Q: What does OFR2 give for RuWPt$_4$Al$_8$ (space group #12)?
A: The ΔE$_f$ is -0.8 eV atom⁻¹.

Task: estimate the PBEsol result for the point defect $\mathrm{Zn_{Fe}}$ (next to 4 Fe and 8 Mn) in Mn$_5$Fe$_3$ (space group #65) (1 in 12) (remark: doubtful).
Answer: a-axis lattice constant 7.018 angstrom, unit-cell parameter b 6.921 angstrom, c 3.486 angstrom, average distance from the impurity site to the 12 nearest atoms 2.514 angstrom and relative change in volume per atom 1.572 %